DFT results

[r²SCAN+rVV10//rev-vdW-DF2] the reaction Ni(iPr-amd)2* → Ni(iPr-amd)* + iPr-amd* on Al/Ni-terminated NiAl(110) precovered with 0.6 iPr-amd per nm², 1.64 nm² cell, iPr-amd: N,N'-diisopropylacetamidinate (remark: the same calculation in rev-vdW-DF2 missed its lab check on clean surfaces' barriers; the barrier may be far too high, as the top wasn't joined to the reactant; any barrier to entering the layer is left out; no saddle, as the path falls straight to the products; the top lies below the separated reactants or products): energy of the highest point on the proposed path relative to the gas-phase reactant = -1.20 eV
[optB88-vdW//rev-vdW-DF2] breakdown of Al(CH3)3 already adsorbed on cobalt (0001) into Al(CH3)2* and CH3* (remark: the same calculation in rev-vdW-DF2 missed its lab check; it probably has a faster way to split; no saddle, as the path falls straight to the products; a reactant or product has no intact minimum): energy of the highest point on the proposed path relative to the gas-phase reactant = -1.26 eV
[RPBE//rev-vdW-DF2] surface reaction Al(CH3)Br2_ads → Al(CH3)Br_ads + Br_ads on single-crystal Mo(321) (remark: no saddle, as the path falls straight to the products; a reactant or product has no intact minimum; further bonds break past the saddle): energy of the highest point on the proposed path relative to the gas-phase reactant = -2.02 eV
[optB88-vdW//rev-vdW-DF2] the reaction RhCl(PF3)2* → Rh(PF3)2* + Cl* on Rh(111) precovered with 10.2 Si per nm², 1.57 nm² cell (remark: the same calculation in rev-vdW-DF2 missed its lab check on clean surfaces' barriers; no saddle, as the path falls straight to the products): energy of the highest point on the proposed path relative to the gas-phase reactant = -3.63 eV